Calculated properties

At the r2SCAN level, the coincidence interface of Mo(110) with Ta-terminated WC-type TaN(0001) (coincidence-site match of 15:14 surface cells, θ = 0.4°, TaN strain 1.4%, -0.7%) (remark: an idealized interface) shows a shortest Mo–N interatomic distance across the interface of 3.87 Å and a shortest Mo–Ta interatomic distance across the interface of 2.72 Å.